{"compound": "InAs (indium arsenide)", "space_group": "F-43m, cubic", "system": "compression ∥ [110], all other σij = 0", "method": "RPBE", "σ_true (compression positive) at compressive strain ε = 12% [GPa]": 9.60}